DFT results

* Ba2SrTi3O9 [P4mm], -2.4% biaxial strain in the (001) plane: GGA-PBE hole effective mass (harmonic mean over directions) 1.555 m_e, elastic strain energy 10.73 meV per atom, ⟨σ∥⟩ (tension positive) -4.934 GPa
* trigonal La2Y2Lu2O9 [#156], uniaxially strained by +2.4% along [0001]: r²SCAN (remark: doubtful) hole effective mass (harmonic mean over directions) 4.284 m_e